Computed values

body-centered cubic Ta, v_Ta-mediated Ge_Ta diffusion, path: the lowest for long-range travel / DFT (PBEsol) / migration barrier 0.82 eV
Ru2Al3 in I4/mmm, tetragonal, vacancy-mediated Ir diffusion, on Ru's site, paired with a vacancy of Ru / RPBE on r2SCAN geometries (remark: not checked against measurements; activation energies built on it missed their lab check) / Em in the (001) plane 3.23 eV / upper-bound activation energy for migration in three dimensions 6.35 eV / highest saddle-point energy for solute jumps, relative to the most stable solute–vacancy pair 3.23 eV
TiN in Fm-3m, cubic, vacancy-mediated Bi diffusion, on Ti's site, paired with a vacancy of Ti / RPBE on r2SCAN geometries (remark: not checked against measurements; activation energies built on it missed their lab check) / 3D migration barrier 3.26 eV / highest saddle-point energy for solute jumps, relative to the most stable solute–vacancy pair 2.13 eV
Ni2Si in Pnma, Cr migration by the vacancy mechanism, on Ni's site, paired with a vacancy of Ni, axes b < a < c / optB86b-vdW on r2SCAN geometries (remark: not checked against measurements; activation energies built on it missed their lab check) / energy barrier for migration parallel to [010] 1.43 eV / upper-bound migration barrier for diffusion in the (100) plane 1.74 eV / upper-bound activation energy for migration in three dimensions 1.81 eV / highest saddle-point energy for solute jumps, relative to the most stable solute–vacancy pair 1.19 eV
MoP in P-6m2, hexagonal, vacancy-mediated Be diffusion, on Mo's site, paired with a vacancy of Mo / RPBE on r2SCAN geometries (remark: not checked against measurements; a structure wasn't relaxed in its final electronic state; an upper bound; activation energies built on it missed their lab check) / Em in the (001) plane 3.71 eV / upper-bound activation energy for migration in three dimensions 4.01 eV / highest saddle-point energy for solute jumps, relative to the most stable solute–vacancy pair 2.85 eV
diffusion of the pair of substitutional Al and a vacancy on Hf sites along the (100) twin boundary in monoclinic HfO2, charge -5 / HSE06 hybrid DFT (remark: the same calculation in r2SCAN missed its lab check; no finite-size charge correction) / barrier height for diffusive migration along [010] 3.58 eV / barrier height for diffusive migration along [001] 3.16 eV / lowest activation energy for migration along the boundary minus that in the bulk -0.12 eV
fcc Pt, v_Pt-mediated Al_Pt diffusion, path: the lowest for long-range travel / RPBE / migration barrier 1.03 eV
HfN in Fm-3m, cubic, vacancy-mediated Cr diffusion, on Hf's site, paired with a vacancy of Hf / RPBE on r2SCAN geometries (remark: not checked against measurements; activation energies built on it missed their lab check) / 3D migration barrier 3.12 eV / highest saddle-point energy for solute jumps, relative to the most stable solute–vacancy pair 1.48 eV
Ni2Al3 in P-3m1, Rh migration by the vacancy mechanism, on Ni's site, paired with a vacancy of Ni / RPBE on r2SCAN geometries (remark: not checked against measurements; activation energies built on it missed their lab check) / Em in the (001) plane 2.50 eV / upper-bound activation energy for migration in three dimensions 2.54 eV / highest saddle-point energy for solute jumps, relative to the most stable solute–vacancy pair 2.54 eV
RuSi in Pm-3m, cubic, migration of the Ag interstitial / PBEsol on r2SCAN geometries (remark: not checked against measurements; sensitive to the numerical settings) / 3D migration barrier 1.43 eV / dissolution energy of Ag at the rate-limiting saddle point (reference: bulk silver) 9.61 eV
CoSi2 in Fm-3m, cubic, vacancy-mediated Ca diffusion, on Si's site, paired with a vacancy of Si / PBEsol on r2SCAN geometries (remark: not checked against measurements; an upper bound; activation energies built on it missed their lab check) / 3D migration barrier 3.40 eV
diffusion of the interstitial H along the coincidence interface of tetragonal MoSi2(110) with β-Si3N4(0001), matched at 3:1 surface cells, rotated by 29.9°, Si3N4 strained by 3.1% and 2.8% / r2SCAN meta-GGA (remark: this method missed its lab check; an idealized interface; some host atoms leave their sites in the lowest form) / barrier height for diffusive migration along [-111] 1.26 eV / migration energy in the plane, orthogonal to [-111] 1.26 eV / lowest activation energy for migration along the boundary minus that in the bulk 0.90 eV / migration barrier in the easiest direction minus the bulk's, plus the segregation energy -0.87 eV
diffusion of the pair of substitutional Cl and a vacancy on Al sites along the coincidence interface of Al3Sc(111) with N-terminated WC-type TaN(0001), matched at 1:4 surface cells, rotated by 0°, TaN strained by -1.6% and -1.6% / r2SCAN meta-GGA (remark: this method missed its lab check; an idealized interface; a lower path may exist) / barrier height for diffusive migration along [10-1] 1.66 eV / barrier height for diffusive migration along [-12-1] 1.66 eV / lowest activation energy for migration along the boundary minus that in the bulk 0.06 eV / migration barrier in the easiest direction minus the bulk's, plus the segregation energy -1.16 eV
Hf in P63/mmc, hexagonal, vacancy-mediated Fe diffusion, on Hf's site, paired with a vacancy of Hf / optB86b-vdW on r2SCAN geometries (remark: not checked against measurements) / Em in the (001) plane 0.66 eV / upper-bound activation energy for migration in three dimensions 0.66 eV / highest saddle-point energy for solute jumps, relative to the most stable solute–vacancy pair 0.68 eV / Eb(solute–vacancy), with Eb > 0 for attraction 0.05 eV
diffusion of the Mo vacancy along the coincidence interface of tetragonal MoSi2(110) with two sheets of graphene, matched at 4:13 surface cells, rotated by 13.9°, graphene strained by 2.1% and 1.8% / r2SCAN+rVV10 (remark: the same calculation in r2SCAN missed its lab check; an idealized interface) / barrier height for diffusive migration along [-111] 2.66 eV / migration energy in the plane, orthogonal to [-111] 2.66 eV / lowest activation energy for migration along the boundary minus that in the bulk -3.29 eV / migration barrier in the easiest direction minus the bulk's, plus the segregation energy -5.50 eV
Ti2AlN in P63/mmc, hexagonal, vacancy-mediated Nb diffusion, on Al's site, paired with a vacancy of Al / PBEsol on r2SCAN geometries (remark: not checked against measurements; activation energies built on it missed their lab check) / Em in the (001) plane 0.90 eV / highest saddle-point energy for solute jumps, relative to the most stable solute–vacancy pair 0.71 eV
TiB2 in P6/mmm, hexagonal, migration of the Ga interstitial / r2SCAN meta-GGA (remark: not checked against measurements) / Em in the (001) plane 3.02 eV / 3D migration barrier 3.22 eV / energy of the true interstitial relative to the lowest-energy configuration, in which it occupies a host site 2.56 eV / diffusion barrier between interstitial sites, excluding paths that rest on a host atom's site 0.47 eV
V2AlC in P63/mmc, hexagonal, migration of the Ge interstitial / PBEsol on r2SCAN geometries (remark: not checked against measurements) / Em in the (001) plane 0.20 eV / upper-bound activation energy for migration in three dimensions 5.66 eV / dissolution energy of Ge at the rate-limiting saddle point (reference: bulk germanium) 3.56 eV
diffusion of the interstitial C along the coincidence interface of Al3Sc(111) with N-terminated wurtzite AlN(000-1), matched at 4:13 surface cells, rotated by 13.9°, AlN strained by 3.2% and 3.2% / DFT (PBEsol) (remark: the same calculation in r2SCAN missed its lab check; an idealized interface) / barrier height for diffusive migration along [10-1] 1.58 eV / barrier height for diffusive migration along [-12-1] 1.58 eV / lowest activation energy for migration along the boundary minus that in the bulk -0.32 eV / migration barrier in the easiest direction minus the bulk's, plus the segregation energy -1.49 eV
diffusion of the Si self-interstitial along the coincidence interface of B20 CoSi(001) with N-terminated TiN(111), matched at 6:15 surface cells, rotated by 0°, TiN strained by 1.5% and -2.4% / RPBE (remark: the same calculation in r2SCAN missed its lab check; an idealized interface; the defect's lowest form includes an antisite, and might come apart; a path might leave an antisite behind; not relaxed in its magnetic state; the interface was relaxed in a higher electronic state) / barrier height for diffusive migration along [010] 1.91 eV / lowest activation energy for migration along the boundary minus that in the bulk 0.81 eV / migration barrier in the easiest direction minus the bulk's, plus the segregation energy -4.57 eV
MoSi2 in I4/mmm, Cd migration by the interstitial mechanism / r2SCAN meta-GGA (remark: not checked against measurements; a lower, disordered structure isn't counted) / Em in the (001) plane 1.18 eV / upper-bound activation energy for migration in three dimensions 3.39 eV
vacancy on the W sublattice at the Si/W-terminated (103) facet of WSi2 (C11b), ideal cut / RPBE (remark: the same calculation in r2SCAN missed its lab check on pure metals' adatoms; a lower path may exist; may not be converged with the cell's size; uses lower magnetic states in which it wasn't relaxed; this ideal face wouldn't be stable in equilibrium) / Em∥, migration barrier in the [010] direction 2.75 eV
diffusion of the Si vacancy along the coincidence interface of B20 CoSi(001) with bcc Ta(110), matched at 6:15 surface cells, rotated by 1°, Ta strained by 2.7% and -3.2% / RPBE (remark: the same calculation in r2SCAN missed its lab check; an idealized interface; not relaxed in its magnetic state; the interface was relaxed in a higher electronic state) / barrier height for diffusive migration along [100] 1.76 eV / barrier height for diffusive migration along [010] 1.82 eV / lowest activation energy for migration along the boundary minus that in the bulk 0.85 eV / migration barrier in the easiest direction minus the bulk's, plus the segregation energy -0.39 eV
diffusion of the pair of substitutional Si and a vacancy on Ta sites along the (11-22) twin boundary in WC-type TaN / RPBE (remark: not checked against measurements) / barrier height for diffusive migration along [1-100] 2.69 eV / barrier height for diffusive migration along [11-2-3] 2.48 eV